DFT (r2SCAN) predicts that Rb2InGaBr6 [Fm-3m] has a r2SCAN band gap before spin-orbit correction of 0.89 eV.
DFT (r2SCAN) gives C26H32F2S2 [P-1] a r2SCAN band gap before spin-orbit correction of 2.41 eV.
DFT (r2SCAN) gives C8H20N4P2S2 [P21/c, No. 14] a r2SCAN band gap before spin-orbit correction of 2.99 eV.
DFT (r2SCAN) gives BaHf15O31 [P1] a r2SCAN band gap before spin-orbit correction of 4.56 eV.
DFT (r2SCAN) predicts that Sc2MgF8 [C2/m, No. 12] has a r2SCAN band gap before spin-orbit correction of 6.86 eV.
DFT (r2SCAN) gives NH5GaBP2O9 [P21/c, No. 14] a r2SCAN band gap before spin-orbit correction of 5.71 eV.
DFT (r2SCAN) gives C22H28N2O6 [P-1, No. 2] a r2SCAN band gap before spin-orbit correction of 2.28 eV.
DFT (r2SCAN) gives C17H12N2O [P-1] a r2SCAN band gap before spin-orbit correction of 1.97 eV.
DFT (r2SCAN) predicts that C5H9N3O [P21/c, No. 14] has a r2SCAN band gap before spin-orbit correction of 4.54 eV.
DFT (r2SCAN) gives Ga2ZnTe2S2 [P1, No. 1] a r2SCAN band gap before spin-orbit correction of 1.95 eV.
DFT (r2SCAN) gives Al2Te3 [R3] a r2SCAN band gap before spin-orbit correction of 1.10 eV. Experimentally, Al2Te3 (hexagonal, P63mc) has a band gap of 2.3 eV.
DFT (r2SCAN) predicts that Zn2As2O7 [C2/c, No. 15] has a r2SCAN band gap before spin-orbit correction of 2.78 eV.
DFT (r2SCAN) predicts that Rb3Al2As3 [P21/m] has a r2SCAN band gap before spin-orbit correction of 1.83 eV.
DFT (r2SCAN) predicts that NH4ZrSnF7 [Pmna] has a r2SCAN band gap before spin-orbit correction of 4.33 eV.
DFT (r2SCAN) predicts that Sr2PtH6 [Cmce] has a r2SCAN band gap before spin-orbit correction of 1.52 eV.
DFT (r2SCAN) gives Tl3HgCd2F9 [P-3m1] a r2SCAN band gap before spin-orbit correction of 3.53 eV.
DFT (r2SCAN) predicts that PdRb2I2Br2 [Pmm2, No. 25] has a r2SCAN band gap before spin-orbit correction of 1.21 eV.
DFT (r2SCAN) predicts that In4YBr7 [C2/m, No. 12] has a r2SCAN band gap before spin-orbit correction of 2.25 eV.
DFT (r2SCAN) gives LaPI [C2/m, No. 12] a r2SCAN band gap before spin-orbit correction of 1.14 eV.
DFT (r2SCAN) predicts that Zr3Sn2Se8 [C2/m] has a r2SCAN band gap before spin-orbit correction of 0.60 eV.
DFT (r2SCAN) gives rock-salt CaSe [Fm-3m, No. 225] a r2SCAN band gap before spin-orbit correction of 2.49 eV. When it is measured, the band gap is 3.85 eV (NaCl structure, 2 K, indirect, X-Gamma).
DFT (r2SCAN) gives Ga2SbOCl7 [P21/m, No. 11] a r2SCAN band gap before spin-orbit correction of 4.30 eV.
DFT (r2SCAN) gives Ba8As5Cl [I-4] a r2SCAN band gap before spin-orbit correction of 1.37 eV.
DFT (r2SCAN) gives InCd2LiS4 [Cm, No. 8] a r2SCAN band gap before spin-orbit correction of 1.78 eV.